DFT results

1. fluorine-modified monolayer MoS2 with 1.4 F per nm², recoil ejection of SF2 from the surface, T = 0 K, supercell area 1.40 nm², one trajectory following a 2.554 eV outward normal recoil of the whole SF2 species, with its S atom 1.35 Å deeper than the topmost atom and 3 S–Mo bonds to the surface: r2SCAN molecular dynamics (remark: may be off, as the trajectory didn't conserve energy well) largest displacement in the slab (as the SF2 comes clear) 0.25 Å
2. H-capped Si0.5Ge0.5(100)-(2×1) surface (one H per dimer atom) to which 3.3 O per nm² have been added, recoil ejection of SiH from the surface, 15.58 eV recoil of SiH as a whole along the outward surface normal, with 1 Si-Ge and 2 Si-O bonds to the surface and Si 1.36 Å below the highest atom, 1.22 nm² cell, 0 K, single trajectory: r2SCAN molecular dynamics largest displacement in the slab (as the SiH comes clear) 1.19 Å
3. initially bare W(110), then modified (added F: 7.1 per nm²), recoil ejection of WF2 from the surface, kick along the outward normal to the group WF2 as a whole with ligands that it shared with its neighbours, which has 10 W-W and 3 F-W bonds to the surface and whose W lies 1.55 Å below the highest atom, 0.85 nm² cell at 0 K, one trajectory after a recoil of 12.25 eV: r2SCAN molecular dynamics largest displacement in the slab (as the WF2 comes clear) 0.74 Å
4. pristine Ge(100) in the p(2×2) buckled-dimer reconstruction after an uptake of 6.3 HCl nm⁻², recoil ejection of GeHCl2 from the surface, 3.146 eV of recoil energy imparted along the outward normal to the entire GeHCl2 moiety, attached via 1 Ge–Ge bond with its Ge lying 1.80 Å beneath the topmost atom, 1.28 nm² simulation cell, 0 K, single run: r2SCAN molecular dynamics largest displacement in the slab (as the GeHCl2 comes clear) 0.77 Å